amorphous InGaZnO4 of low density (5.53 g/cm³), O atom (bonded to 1 In, 1 Ga and 2 Zn; 3.66 Å from the defect) at interstitial H (charge -1; as H on metal; nearest metals Zn at 1.8 Å, In at 1.9 Å, Zn at 2.5 Å, Ga at 2.8 Å and In at 3.1 Å) | HSE06 on r2SCAN geometries (remark: such values missed their lab check; a learned potential made the glass; usually not the lowest form at this charge) | ¹⁷O C_Q 3.76 MHz
loss of hydrogen to the surface, cyclo[C(CH2CH3)CH2CH2CH2CH]* → cyclo[C(CH2CH3)CH2CH2CHCH]* + H*, on Ru/Si-terminated CsCl-type RuSi(110) | harmonic transition-state theory on RPBE//rev-vdW-DF2 | common logarithm of the rate constant of the back reaction in s⁻¹ per site, at 300 °C and unit coverages 7.7 | log10 of the reaction probability per incident gas molecule at 300 °C -19.4
aqueous-phase scission of the silicon–germanium bond in SiH(OH)2-GeH3 (a molecular model for SiGe) by the HF2⁻ ion, 3 further explicit waters, etchant at 1 mol/L, associative path | LC-ωPBE-D3(BJ)/SMD//B3LYP-D4 (remark: this method missed its lab check) | Gibbs free energy of the product complex relative to the separated reactants at 25 °C -82.8 kJ mol⁻¹
dissociation of adsorbed CH3CH(CH3)NCH2 into adsorbed CH3CH(CH3)NCH and H on the Ni/Si-terminated NiSi(111) surface | rev-vdW-DF2 (remark: not checked against measurements) | reaction energy for separately adsorbed reactants and products 0.11 eV
amorphous Ga-Zn oxide (Ga:Zn = 2:1), O atom (bonded to 3 Ga at 1.89 to 1.96 Å), defect-free, quenched sample 2 | r2SCAN with semicore states (remark: such values missed their lab check; a learned potential made the glass) | ¹⁷O C_Q 4.36 MHz
amorphous oxide with a metal composition of In:Ga:Zn = 10:1:1, In atom (bonded to 6 O; 3.39 Å from the defect) at interstitial H (charge +1; as a hydroxyl; nearest metals In at 2.5 Å, In at 2.7 Å, Ga at 2.7 Å, In at 2.8 Å and In at 2.9 Å) | LAK on r2SCAN geometries (remark: such values missed their lab check, which had only other elements; a learned potential made the glass; includes a lasting rearrangement of the glass) | ¹¹⁵In NMR quadrupolar coupling parameter C_Q -120 MHz
gaseous Ni(CO)3(CNMe), name: tricarbonyl(methyl isocyanide)nickel | B2GP-PLYP-D3(BJ)//ωB97X-D3(BJ) (remark: not checked against measurements; the double hybrid and the other functionals disagree) | VIE 9.64 eV | first adiabatic ionization energy 9.35 eV
bare Mo(110), reaction BCl3 → BCl2* + Cl* (dissociative adsorption), 1.12 nm² cell | r2SCAN+rVV10 | R(B-Cl) in the transition-state geometry, bond broken 2.14 Å | lower bound on the TS imaginary frequency 218 1/cm
β-Si3N4 (10-10) facet functionalized with NH2 at 4.5/nm² and NH at 4.5/nm², surface N atom (bonded to H and 2 Si; 2.2 Å below the surface's top heavy atom; one of 6 alike) | r2SCAN+rVV10 | N–H bond length 1.01 Å | N–Si bond length 1.72 Å
amorphous oxide with a metal composition of In:Ga:Zn = 2:1:3, Zn atom (bonded to 4 O; 3.94 Å from the defect) at an O vacancy holding one H (charge -1; as H on metal; the missing O was bonded to 1 In, 2 Ga and 1 Zn; nearest metals Ga at 1.3 Å, In at 1.7 Å, Zn at 2.7 Å, Ga at 3.1 Å and Zn at 3.3 Å) | DFT (r2SCAN) (remark: not checked against measurements; a learned potential made the glass; metals trap two of the electrons, and in HSE06 such forms are almost never as stable as charge +1; without the cell's charged background, about 0.2 eV higher per unit of positive charge; with the core hole its sign may differ) | initial-state contribution to the Zn 1s binding energy shift from the average over Zn atoms in the defect-free film -0.17 eV | change in the atom's initial-state Zn 1s binding energy on introducing the defect -0.02 eV
a free-standing (001) film of 8 cation layers cut from polar orthorhombic (Pca21) Hf0.5Zr0.5O2, polar axis c, Hf and Zr in alternate planes, with 1 × (OH⁻ added on the positive face and H⁺ added on the negative face) per 26 Å² cell | r2SCAN+rVV10 (remark: not checked against measurements; rough, as the bare film leaves this phase) | ΔE per surface charge pair added by H2O uptake, vs. the bare slab (negative if favorable) -1.809 eV
Si(100)-(2×1), with one H on each dimer atom, C atom (in COS; bonded to O and S, and to Si of the surface) of reacted COS (inserted into a surface Si-Si bond), coverage 0.85 per nm² | r2SCAN ΔSCF on r2SCAN+rVV10 geometries (remark: its lab check passed, but had no case like this; other products may be lower; less sure, as electrons probably drifted into a level that the hole pulls down) | C 1s XPS binding energy referred to the vacuum level of the surface before adsorption and calibrated to a single measured peak 291.18 eV
ZrSi (zirconium monosilicide) [No. 63], missing Si atom (v_Si) | RPBE + dilute-defect thermodynamics with r2SCAN vibrations (remark: the same calculation in r2SCAN missed its lab check on diffusion in compounds) | base-10 logarithm of the equilibrium number of defects per lattice site at 400 °C in the stoichiometric compound -15.2 | log₁₀ of the thermal-equilibrium defect concentration per lattice site at 400 °C for an 0.2 at.% Si excess -23.6 | log₁₀ of the thermal-equilibrium defect concentration per lattice site at 400 °C for an 0.2 at.% Zr excess -2.4
amorphous oxide with a metal composition of In:Ga:Zn = 2:1:1, In atom (with a share of the trapped electrons; neighbours O at 2.11, 2.20, 2.23, 2.37 and 2.41 Å; nearest metal Ga at 2.87 Å; 1.83 Å from the defect) at an O vacancy (charge 0; the missing O was bonded to 1 In, 1 Ga and 1 Zn; nearest metals Ga at 1.4 Å, In at 1.8 Å, Zn at 2.0 Å, In at 3.6 Å and In at 3.8 Å) | DFT (r2SCAN) (remark: a learned potential made the glass) | number of s electrons gained within the atom's sphere on introducing the defect 0.06
amorphous HfO2 with 6.7×10¹⁴ OH/cm², reaction O-H* + SiMe3(NHSiMe3) → O-SiMe3* + SiMe3(NH2) (SiMe3(NHSiMe3) = hexamethyldisilazane), 1.19 nm² cell | r2SCAN+rVV10 (remark: one patch of a glass that a learned potential made) | d_TS(H–N) of the bond formed in the reaction 1.03 Å | d_TS(Si–O) of the bond formed in the reaction 2.33 Å | O–H separation at the saddle point for the bond that breaks 1.95 Å | Si–N separation at the saddle point for the bond that breaks 1.92 Å | lower limit of the transition-state imaginary frequency 111 1/cm | ΔE_ZPE of the transition state with respect to the isolated reactants 0.13 eV
amorphous In-Ga-Zn oxide (In:Ga:Zn = 3:1:2), Zn atom (bonded to 4 O; 3.63 Å from the defect) at interstitial H (charge +1; as a hydroxyl; nearest metals Zn at 2.4 Å, In at 2.5 Å, Ga at 2.6 Å, Ga at 2.9 Å and In at 2.9 Å) | HSE06 on r2SCAN geometries (remark: such values missed their lab check; a learned potential made the glass; includes a lasting rearrangement of the glass) | electric quadrupole interaction constant C_Q(⁶⁷Zn) 17.8 MHz